Simulation summary

HSE06 ΔSCF on r2SCAN+rVV10 geometries predicts that a surface Hf atom (bonded to 6 O, and to Cl of the adsorbate; 1.8 Å below the adsorbate-free surface's top heavy atom; one of 2 alike) beside intact adsorbed SiMeCl3 on hydroxylated m-HfO<sub>2</sub>(-111) with terminal and bridging OH coverages of 2.3 and 2.3 nm⁻² (coverage 0.76 per nm²) (remark: its lab check passed, but had no case like this; at best metastable, as a reacted form is lower; less sure for a transition metal in a compound) has a ΔE<sub>B</sub>(Hf 4f7/2) relative to the substrate line of 0.07 eV.